Within LAK on r2SCAN geometries, an O atom (bonded to 3 In at 2.02 to 2.12 Å) in low-density a-InGaZnO4 (ρ = 4.75 g/cm³) (melt-quench model no. 3, without defects) (remark: such values missed their lab check; a learned potential made the glass) is found to have a nuclear quadrupole coupling constant C_Q of ¹⁷O of 3.41 MHz.